DFT results

At the HSE06 level, a substitutional N impurity at the O site neighboring a substitutional F impurity at the O site in alpha-alumina (charge +1, spin 1/2, about C1 symmetry, nucleus: Al with 5 O at 1.82 to 2.03 Å and 1 N at 2.10 Å, 2.1 Å from the atom with the most spin) shows a ²⁷Al quadrupolar coupling constant of 3.59 MHz, a quadrupolar asymmetry parameter η<sub>Q</sub> of 0.53, a net unpaired spin inside the atomic Voronoi polyhedron of 0.018 electrons, a spin-up minus spin-down s occupation in the atom's PAW sphere of 0.001 electrons, a site-projected net spin of p character (PAW sphere) of 0.006 electrons and an integrated d spin density inside the atomic PAW sphere of 0.005 electrons.
At the HSE06 level, Hf on Al's site next to O on N's site in wurtzite AlN in P63mc (charge +1, spin 1/2, about C1 symmetry, nucleus: Al with 4 N at 1.88 to 1.90 Å, 5.32 Å from the atom with the most spin) shows a ²⁷Al quadrupolar coupling constant of 1.75 MHz, a quadrupolar asymmetry parameter η<sub>Q</sub> of 0.11, a net unpaired spin inside the atomic Voronoi polyhedron of 0.010 electrons, a spin-up minus spin-down s occupation in the atom's PAW sphere of 0.003 electrons, a site-projected net spin of p character (PAW sphere) of 0.003 electrons and an integrated d spin density inside the atomic PAW sphere of 0.001 electrons.